First-principles data

With r2SCAN+rVV10//rev-vdW-DF2, we obtain for RhCl2 adsorbed on Rh(211) precovered with 3.7 P per nm² (1.07 nm² cell) (remark: the same calculation in rev-vdW-DF2 missed its lab check on clean surfaces; the slab's lower magnetic state isn't used) a ΔE<sub>f</sub> (vs. Rh(s), HCl(g), H<sub>2</sub>(g)) of -1.95 eV and a change in adsorption energy relative to the clean surface (positive = weaker binding) of 0.86 eV.
With RPBE//rev-vdW-DF2, we obtain for the CH<sub>3</sub>CH(CH<sub>3</sub>)NC(CH<sub>2</sub>)NCH(CH<sub>3</sub>)CH<sub>3</sub> adsorbate on the Co/Si-terminated CoSi<sub>2</sub>(110) facet (remark: the same calculation in rev-vdW-DF2 missed its lab check) an E<sub>form</sub> (ref. CH<sub>4</sub>(g), NH<sub>3</sub>(g), H<sub>2</sub>(g)) of 9.50 eV.
Calculations on atomic Nb adsorbed on Si-terminated NbSi<sub>2</sub>(10-12) precovered with 9.8 Si per nm² (surface cell area 1.53 nm²) with optB88-vdW//rev-vdW-DF2 (remark: the same calculation in rev-vdW-DF2 missed its lab check on clean surfaces; the surface itself rearranges) yield a formation energy against Nb(s) of -0.73 eV and a change in adsorption energy relative to the clean surface (positive = weaker binding) of -1.07 eV.
Calculations on Hf(CH3O)(MeCp)2(CH3)(NH3) adsorbed on Hf/N-terminated HfN(100) with rev-vdW-DF2 (remark: this method missed its lab check) yield a formation energy (reference states: Hf(s), CH<sub>4</sub>(g), H<sub>2</sub>O(g), NH<sub>3</sub>(g), H<sub>2</sub>(g)) of 8.21 eV.